Simulation summary

HSE06 predicts that a complex of Sn on the Si site and Hf on the Si site in quartz (SiO2) (P3221) (charge -1, spin 1/2, about C1 symmetry, nucleus: O with 1 Hf at 1.87 Å and 1 Sn at 1.99 Å, 1.99 Å from the atom with the most spin) (remark: a lower, rearranged state exists) has a principal ¹⁷O hyperfine value (smallest in size) of -10.3 MHz, a principal ¹⁷O hyperfine value (middle in size) of -10.5 MHz, a principal ¹⁷O hyperfine value (largest in size) of -16.9 MHz and a core-polarization part of the isotropic ¹⁷O hyperfine coupling of 1.11 MHz. ωB97M-V//ωB97X-D3(BJ) predicts that the homogeneous gas-phase protolytic reaction between Mo(CH3O)F5 and CH3OH producing Mo(CH3O)2F4 and HF has a Eckart tunneling factor at the highest transition state (100 °C) of 1.1, a Eckart tunneling factor at the highest transition state (200 °C) of 1, a Eckart tunneling factor at the highest transition state (300 °C) of 1 and a Eckart tunneling factor at the highest transition state (400 °C) of 1. transition-state theory on r²SCAN+rVV10 with PBEsol's prefactor predicts that a single Hf adatom at a close-packed step of Rh(100) (remark: this method missed its lab check on barriers; the program warned about an electronic state; the slab's magnetism may be an artefact) has a rate per path of descending the step by a hop (25 °C) of 2.7e-18 s⁻¹, a rate per path of descending the step by a hop (100 °C) of 2.7e-12 s⁻¹, a rate per path of descending the step by a hop (250 °C) of 1.8e-05 s⁻¹ and a rate per path of descending the step by a hop (400 °C) of 0.11 s⁻¹. HSE06 on r²SCAN geometries predicts that an O atom (bonded to 3 In and 1 Zn at 2.09 to 2.19 Å) in amorphous In-Ga-Zn-O (In:Ga:Zn = 3:1:1) (quenched structure 6, no defects) (remark: such values missed their lab check; a learned potential made the glass) has a quadrupole coupling C_Q of ¹⁷O of -1.92 MHz. r²SCAN molecular dynamics predicts that the recoil ejection of AlF from the surface of fluorinated α-Al2O3(0001), with 15.3 bridging F per nm² (kick along the outward normal to the group AlF as a whole with ligands that it shared with its neighbours, which has 3 Al-O, 2 Al-F and 1 F-Al bonds to the surface and whose Al lies 0.84 Å below the highest atom, 1.37 nm² cell at 0 K, one trajectory after a recoil of 7.416 eV, the departing fragment being the kicked atoms with any ligands that hung on them, less any that have broken away) (remark: may be off, as the trajectory didn't conserve energy well) has a rise of the departing fragment (at 9.66 fs) of 0.51 Å, a rise of the departing fragment (at 23.48 fs) of 1.07 Å, a rise of the departing fragment (at 39.44 fs) of 1.56 Å, a rise of the departing fragment (at 59.3 fs) of 2.07 Å, a rise of the departing fragment (at 77.01 fs) of 2.52 Å and a rise of the departing fragment (at 106.74 fs) of 3.01 Å. rev-vdW-DF2 predicts that the reaction W(CH3)Cl5* → WCl5* + CH3* on W(110) (remark: this method puts whole depositions too far uphill) has a reaction energy (each species adsorbed separately) of -3.31 eV. HSE06 on r²SCAN geometries predicts that the metal atom (of those within 4 Å) whose 1s level changes most at interstitial H (charge +1) in a-InGaZnO4 at a low density of 5.53 g/cm³ (remark: such values missed their lab check; a learned potential made the glass; some sites aren't minima in HSE06; some sites include a lasting rearrangement of the glass) has a size of the quadrupole coupling C_Q of ⁶⁷Zn (mean over 13 sites where that is Zn) of 28.0 MHz, a size of the quadrupole coupling C_Q of ⁶⁷Zn (lowest of 13 sites where that is Zn) of 10.9 MHz, a size of the quadrupole coupling C_Q of ⁶⁷Zn (highest of 13 sites where that is Zn) of 56.2 MHz and a scatter (1σ) of the size of the quadrupole coupling C_Q of ⁶⁷Zn (over 13 sites where that is Zn) of 11.7 MHz. HSE06 ΔSCF on r²SCAN+rVV10 geometries predicts that a surface O atom (bonded to 3 Cu, and to Al of the adsorbate; 0.4 Å below the adsorbate-free surface's top heavy atom) beside reacted AlMe2(OiPr) (split into C4H10AlO (on Cu and O) and CH3 (on O)) on bare (111) face of Cu2O (at a coverage of 0.81/nm²) (remark: its lab check passed, but had no case like this; another termination may be more stable; the surface is metastable, as it has a lower form; includes a rearrangement of the slab; other products may be lower) has a core-level O 1s binding energy (from the vacuum level of the adsorbate-free surface, calibrated to one measured line) of 535.80 eV and a core-level O 1s binding-energy shift (relative to the substrate's own line) of 0.13 eV. rev-vdW-DF2 gives the reaction Ni(Me-amd)2* → Ni(CH3NC(CH3)NCH2)(Me-amd)* + H* on Al/Ni-terminated NiAl(110) precovered with 21.9 Ni per nm² (1.64 nm² cell, Me-amd: N,N'-dimethylacetamidinate) (remark: the program warned about an electronic state) a C-H distance in the transition state (breaking bond) of 1.54 Å, a magnitude of the transition state's imaginary frequency (rigid slab) of 926 cm-1, a net Bader charge on the adsorbate in the transition state of -0.17 e and a zero-point correction to the forward barrier of -0.17 eV. HSE06 gives a complex of Mg on the Si site and B on the Si site in β-Si3N4 (charge 0, spin 1/2, about C1 symmetry, nucleus: Si with 4 N at 1.70 to 1.85 Å, 1.85 Å from the atom with the most spin) (remark: the isotropic part lacks core polarization) a principal ²⁹Si hyperfine value (smallest in size) of 21.4 MHz, a principal ²⁹Si hyperfine value (middle in size) of 22.6 MHz and a principal ²⁹Si hyperfine value (largest in size) of 24.1 MHz. ωB97M-V/SMD//B3LYP-D4 gives the aqueous-phase hydrolysis of the Si-O linkage by water in the SiF3-OSi(OH)3 cluster representing SiO2 (associative path, 1 extra explicit water, pure water) (remark: this method missed its lab check) a Gibbs energy of the fourth transition state relative to the separated reactants (Si-O breaks, 25 °C) of 36.5 kJ/mol and a Gibbs energy of the product complex relative to the separated reactants (25 °C) of 26.2 kJ/mol. rev-vdW-DF2 gives solid Gd(thd)3(bipy) (molecular crystal, P-1 symmetry, primitive-cell Z = 2, hypothetical structure with the Dy analogue as template) (remark: this method missed its lab check on differences between like compounds; probably too high, as the crystal has no thermal expansion or disorder) a sublimation entropy at 298 K and 1 bar of 346 J/(mol K). optB86b-vdW on r²SCAN geometries predicts that Pd on the C site in WC (P-6m2) (chemical potentials bounded by the elemental phases or spontaneous vacancy formation, competing compounds not considered) (remark: not checked against measurements) has a solution energy (W-rich, Pd from bulk Pd) of 7.33 eV and a solution energy (C-rich, Pd from bulk Pd) of 7.82 eV. PBEsol gives rutile TiO2 with 1 V for Ti and 1 N for O in 16 formula units (lowest arrangement found, stress-free, space group Cm, the ideal rutile cell's axes a ≤ b) (remark: the same calculation in r2SCAN+rVV10 missed its lab check; the cell is polar, so this may be a frozen ferroelectric's response; undoped rutile TiO2 comes out much too soft) a soft-mode frequency along a of 63 cm-1, a soft-mode frequency along b of 63 cm-1, a soft-mode frequency along c of 91 cm-1, a soft-mode share of the ionic permittivity along a of 0.21, a soft-mode share of the ionic permittivity along b of 0.21 and a soft-mode share of the ionic permittivity along c of 0.18. PBEsol on HSE06 geometries predicts that a native Si interstitial in 3C-SiC (F-43m) (3C host, spin-1 defect in charge state +2, symmetry close to C_3v) (remark: the ground state is unsure; the cell is far too small for this state) has a net spin on all the C atoms of 0.52 electrons and a net spin on all the Si atoms of 1.49 electrons. ωB97M-V/C-PCM//B3LYP-D4 gives the aqueous cleavage of the Zn-O bond of Zn(OH)(H2O)2-OSn(OH)3 (a cluster model of an oxide of In, Ga, Zn or Sn, such as IGZO or ITO) by H2O2 (keeping its O-O bond) (3 further explicit waters, etchant at 1 mol/L, a path on which the metal first binds the new group) (remark: this method missed its lab check; the change with temperature is unreliable; the metal has fewer neighbors than in many solids, so may react far more easily than its film; the metal may hold too few waters; ωB97M-V's barriers on metals are below measured ones; forms with a further bridge, which can be much lower, were left out) a log10 of the Eyring rate per bond in s⁻¹ (80 °C, 1 mol/L of etchant) of 7.0. r²SCAN predicts that an In atom (with a share of the trapped electrons; neighbours O at 2.15, 2.19, 2.23, 2.25 and 2.51 Å; nearest metal Ga at 2.87 Å; 5.15 Å from the defect) at interstitial H (charge -1; as a hydroxyl; nearest metals In at 2.4 Å, In at 2.6 Å, In at 2.8 Å, In at 2.8 Å and In at 3.5 Å) in amorphous In-Ga mixed oxide with a molar In-to-Ga ratio of 3:1 (remark: a learned potential made the glass; it may ionize in a larger cell; metals trap two of the electrons, and in HSE06 such forms are almost never as stable as charge +1; includes a lasting rearrangement of the glass) has a gain of s electrons in the atom's sphere (relative to the same atom without the defect) of 0.13. HSE06 predicts that Zn-for-Si substitution near the interface of a-SiO2 capping a-InGaZnO4 (model 2) (1.6 Å into the amorphous SiO2 from interface 2, at a site bonded to 4 O, Fermi level at the VBM of amorphous InGaZnO4, against hcp Zn and Si) (remark: one site in one model; includes a wider rearrangement of the stack; not converged with the cell's size; a hybrid's energy for a metal is a doubtful reference; not checked against measurements) has a formation energy (charge +2) of 5.28 eV, a formation energy (charge +1) of 5.85 eV, a formation energy (charge 0) of 7.28 eV and a formation energy (charge -2) of 9.92 eV. r²SCAN molecular dynamics predicts that the recoil ejection of SiI from the surface of H-terminated Si(111) (initially one H per surface Si) with 7.8 H atoms per nm² replaced by I (kick along the outward normal to the group SiI as a whole, which has 3 Si-Si bonds to the surface and whose Si lies 2.45 Å below the highest atom, 1.15 nm² cell at 0 K, one trajectory after a recoil of 29.07 eV, the departing fragment being the kicked atoms with any ligands that hung on them, less any that have broken away) has a rise of the departing fragment (at 64.35 fs) of 3.55 Å, a rise of the departing fragment (at 74.16 fs) of 4.05 Å, a rise of the departing fragment (at 121.66 fs) of 4.53 Å and a rise of the departing fragment (at 137.27 fs) of 5.06 Å. optB88-vdW//rev-vdW-DF2 predicts that the reaction HN(CH3)2* → N(CH3)2* + H* on Al/Ru-terminated RuAl(110) (remark: the same calculation in rev-vdW-DF2 missed its lab check) has an activation barrier from the adsorbed reactant of 1.12 eV and an energy of the transition state relative to the gas-phase reactant of -0.18 eV. r²SCAN on r²SCAN+rVV10 geometries gives the adsorbed product of the step SiMe3(NMe2) → SiMe3* + NMe2* on bare Re(0001) (coverage 0.95 per nm²) (remark: the product may have lower forms) a work function with the adsorbate of 3.75 eV. PBEsol on HSE06 geometries predicts that a complex of Mg on the Ga site and In on the Ga site in GaN (charge 0, spin 1/2, about C1 symmetry, nucleus: Ga with 4 N at 1.91 to 1.96 Å, 1.91 Å from the atom with the most spin, the 3rd highest in isotropic coupling's size of 3 such) (remark: may not be the lowest state of this charge; the cell is far too small for this state; not a gapped ground state in this method; sensitive to the k-mesh; the isotropic part lacks core polarization) has an isotropic ⁶⁹Ga hyperfine coupling a of -17.8 MHz and an axial ⁶⁹Ga hyperfine coupling b (A∥ = a + 2b) of -0.50 MHz. RPBE predicts that H at the Σ5 (310)[001] symmetric tilt grain boundary in fcc Au (one solute atom per 0.54 nm²) (remark: only its sign in r2SCAN was checked against measurements) has a Rice-Wang change in the work of separation per solute atom (negative if embrittling) (solute at its most stable site on either fracture surface) of -0.49 eV. RPBE on r²SCAN geometries predicts that vacancy-mediated migration of Re in Ni2Al3 (P-3m1) (substitutional on the Al site, paired with V_Al) (remark: not checked against measurements; the host rearranges differently round the pair and the lone vacancy; in the lowest pair an atom of Ni has filled the Al vacancy and left its own site empty) has a solute-vacancy binding energy (positive if they attract) of 0.29 eV.